SevenNet-0 (machine-learned potential) run on Ba2OTe in R-3m finished: formation energy = -2.03 eV/atom
PBE+D3(BJ) run on HgPBr in Cm, -1.5% biaxial strain parallel to (001) finished: volume = 27.8 Å³/atom
SevenNet-l3i5 (machine-learned potential) run on Mg2HfGeO6 in R3 finished: volume = 10.9 Å³/atom
LDA run on Hf2NbTiO8 in Pmm2 finished: volume = 10.1 Å³/atom
r2SCAN run on ZrRuP in P-62m, on the lattice of TiRuP finished: density of states within about 0.2 eV of the Fermi level = 0.568 states/eV per atom
MACE-MPA-0 (machine-learned potential) run on PZT 50/50 in Amm2 (remark: without LO-TO splitting) finished: highest zone-center phonon = 786 cm-1
r2SCAN run on NbMo3N4 in P2/m, -1.5% strain along the [001] axis, no transverse cell relaxation finished: density of states within about 0.2 eV of the Fermi level = 0.455 states/eV per atom, energy relative to the unstrained cell = 6.042 meV/atom, uniaxial stress, positive in tension = -12.62 GPa
PBE run on tungsten dioxide in P2_1/c finished: density of states within about 0.4 eV of the Fermi level = 0.231 states/eV per atom
PBE run on Ge3C2 in Cm, -0.75% biaxial strain parallel to (001) finished: lattice constant a = 19.31 Å, lattice constant b = 3.059 Å, lattice constant c = 4.894 Å, density = 5.723 g/cm³, mean distance to the nearest neighbour = 1.942 Å, shortest distance from C to its first shell of neighbours = 1.499 Å
PBE run on PbPt2S2Te in P-4m2, +1.6% biaxial strain parallel to (100) (remark: doubtful) finished: density of states within about 0.4 eV of the Fermi level = 0.297 states/eV per atom
PBE run on tungsten mononitride in P6_3mc finished: elastic constant C13 = 240.9 GPa, elastic constant C33 = 650.3 GPa, elastic constant C44 = 59.36 GPa, Poisson's ratio (Hill average) = 0.391, longitudinal speed of sound in a polycrystal = 5.357 km/s, transverse speed of sound in a polycrystal = 2.271 km/s
MACE-MPA-0 (machine-learned potential) run on PtPdSi in P3m1 finished: volume = 15.4 Å³/atom